Calculated properties

1. Ag2RhCu (P4mm): HSE (remark: doubtful: it includes the strain energy of another functional's geometry) ΔH$_f$ 0.1 eV per atom
2. CaSr$_2$As$_2$ (P-3m1, No. 164): HSE theoretical lowest direct bandgap 1.223 eV